## orthorhombic RbCN (space group Pmmn, orthorhombic), constrained to the KCN lattice
DFT (PBEsol) results
calculated band gap: 4.60 eV

## tetragonal CuScSiTe₄ (space group I4̄, tetragonal)
DFT-LDA results
remark: without LO-TO splitting
highest zone-center phonon frequency: 344 cm-1